First-principles data

Li₃Ta₈Os₃Ir₅Sn₅Ge₃ (Pmm2) by DFT (r2SCAN) -> density 13.51 g/cm³, energy above competing phases 19 meV/atom, cohesive energy 6.30 eV/atom